{"formula": "β-Rb2C2O4", "xc": "r2SCAN meta-GGA", "remark": "without LO-TO splitting", "top zone-centre optical mode [1/cm]": 1649}
{"formula": "V6Fe4Mg3O24", "sg": "P-1", "xc": "r²SCAN+U", "calculated smallest direct gap [eV]": 2.69}
{"formula": "CrFeLaCaO6", "sg": "Pc", "xc": "r²SCAN+U and HSE06", "maximum longitudinal piezoelectric modulus e [C/m²]": 0.71, "longitudinal d_max [pC/N]": 3.4, "largest shear piezoelectric strain coefficient [pC/N]": 5.8, "hydrostatic charge coefficient dh (absolute value) [pC/N]": 0.9, "max. longitudinal piezo voltage constant g [mV m/N]": 8.0, "max. thickness-mode k² [%]": 0.4}
{"formula": "scheelite-type VYO4", "case": "600 K", "xc": "r2SCAN meta-GGA", "lattice thermal conductivity κL [W/(m·K)]": 3.9, "isotope-pure lattice thermal conductivity (LTC) [W/(m·K)]": 3.9, "lattice thermal conductivity at a grain size of 100 nm [W/(m·K)]": 3.4, "thermal diffusivity due to phonons [mm²/s]": 1.2, "volumetric heat capacity at constant volume [MJ/(m³ K)]": 3.20, "anharmonic linewidth/frequency (heat-capacity-weighted, %)": 3.4}